InBAsP (No. 25)
functional: DFT (PBEsol)
bulk modulus: 88 GPa

ordered In0.5Al0.5Sb (No. 160), -3% [0001] uniaxial strain
functional: DFT (PBE)
lowest optical phonon at the zone centre (negative if imaginary): 38.09 cm⁻¹

Ag3Cu3Al2 (Pmm2)
functional: PBE+SOC
remark: doubtful: it includes the strain energy of another functional's geometry
energy of formation: -0.02 eV/atom

B3N2P (No. 44), under +3% shear between [001] and [100]
functional: DFT (PBE)
lowest optical phonon at the zone centre (negative if imaginary): 368.0 cm⁻¹